| Formula | Space group | Case | Theory | Lowest zone-center optical phonon frequency (negative if imaginary) [cm⁻¹] | Orientationally averaged electronic relative permittivity εr,∞ | Orientationally averaged refractive index in the long-wavelength limit | ne − no |
|---|---|---|---|---|---|---|---|
| CsRbTeF6 | P3 | -0.5% biaxial strain in the (0001) plane | GGA-PBEsol | 40.84 | 2.486 | 1.577 | -0.054 |